Simulation summary

formula & space group & functional & result & expt. \\
\hline
VP2O7 & C2 & r²SCAN+U & net spin moment 0.10 μ_B/atom & - \\
Ba2O6VW & Fm-3m & r2SCAN meta-GGA & Js 0.00 T & - \\
N2TaV & P-6m2 & r2SCAN meta-GGA & ρ_calc 11.10 g/cm³; decomposition energy (negative if stable) 70 meV per atom; E_coh 6.84 eV/atom; density of states at the Fermi energy 0.05 per eV per atom & - \\
AlLi3P2 & Ibam & DD-RSH-CAM & calculated band-gap energy 2.75 eV & AlLi3P2 (orthorhombic, Cmce): band gap 2.75 eV (approximate value) \\